Simulation summary

When HfZrMoS6 (space group P312) is calculated with DFT (PBEsol), the density of states within about 0.4 eV of the Fermi energy is 0.627 states/eV per atom.
When the (100) facet of silver aluminum sulfide (AgAlS₂) (space group Pna2₁, No. 33) (d_slab = 13.2 Å) is calculated with r2SCAN+D4, the surface energy is 0.66 J/m2.
We ran MACE-MPA-0 (machine-learned potential) on Al1 Ga3 N6 Sc2 (space group C2/m, No. 12) and found that its enthalpy of formation is -0.86 eV/atom.
We ran r2SCAN meta-GGA on Pt(Ag) in Ag1 Cr1 Se3 Sr1 (space group P2₁/m, No. 11) (substitution level 1/4) and found that its unit-cell edge length a is 7.778 angstrom, its unit cell dimension b is 3.940 angstrom, its unit-cell edge length c is 9.241 angstrom, its mean dopant-site bond length (CN = 8) is 2.738 angstrom and its per-atom volume change ΔV/V_0 is -0.449 %.